crystal  symmetry  case  method  remark  isotropic ⁸⁹Y hyperfine coupling a [MHz]  axial ⁸⁹Y hyperfine coupling b (A∥ = a + 2b) [MHz]
cubic yttrium oxide  Ia-3  interstitial O (O_{i}), charge +1, spin 1/2, about C1 symmetry, nucleus: Y with 7 O at 2.18 to 2.33 Å, 2.31 Å from the atom with the most spin  HSE06  the isotropic part lacks core polarization  2.30  0.10